| formula | symmetry | system | method | remark | result |
|---|---|---|---|---|---|
| FeGaPt₂ | I4/mmm, tetragonal | (100) surface plane, 7.8 Å thick | SCAN+rVV10 | doubtful | spin polarization near EF -42.82 % |
| Mn₃O₈Te | C2/m, monoclinic | - | r2SCAN+rVV10 | not the ground state; doubtful: the cell may not be fully relaxed | lattice parameter a 9.197 Å; b lattice parameter 5.897 Å; c lattice constant 4.593 Å; lattice parameter β (conventional cell) 92.82 degrees |
| ZrPdAg | P63/mmc | (11-20) surface, 9.4 Å film | DFT (PBEsol) | - | surface energy 1.55 J m⁻² |
| CaZn2GaSi | I-4m2 | Cd substituting for Ga, 1 in 5 | AM05 | doubtful: it includes the strain energy of another functional's geometry | energy of substitution 0.45 eV |
| hexagonal BiK₃ | P6₃/mmc, hexagonal | (0001) surface plane, 5.4 Å thick | DFT (r2SCAN) | - | calculated lowest direct bandgap 0.657 eV |
| AsCaLi | - | (001) surface slab, ~8 Å thick, outermost Ca replaced by Cd | PBEsol+D3 | - | conduction band minimum below the vacuum level 3.15 eV |
| Sc2GaAl2N5 | R3m | - | r2SCAN+rVV10 | - | calculated largest energy gap near the Fermi level 1.470 eV; calculated energy gap between occupied and unoccupied states 1.470 eV |
| Ba₃O₉W₂ | R3̄c, rhombohedral | Ba-site Lu, 1 in every 6 substituted | r2SCAN+D3(BJ)-ATM | - | calculated largest energy gap near the Fermi level 3.578 eV; calculated energy gap between occupied and unoccupied states 0.222 eV |